Computed values

## Bi2Sb4TeSe8, sheet
HSE06 results
remark: doubtful: it includes the strain energy of another functional's geometry
alloy formation energy referenced to the corresponding Bi2Sb4Te9 and Bi2Sb4Se9 sheets: 12.10 meV per atom

## Bi2Sb4Te6Se3, sheet
HSE06 results
remark: doubtful: it includes the strain energy of another functional's geometry
alloy formation energy referenced to the corresponding Bi2Sb4Te9 and Bi2Sb4Se9 sheets: 12.30 meV per atom